First-principles data

HISS run on (100) orthorhombic ordered Zr0.5Ti0.5GeO4 surface in Cmm2, #35, 9.6 Å thin film finished: computed Eg (direct) = 3.562 eV
HSE06 run on RbAlS2 in Ama2, (110) surface, 7.8 Å film finished: computed Eg (direct) = 3.556 eV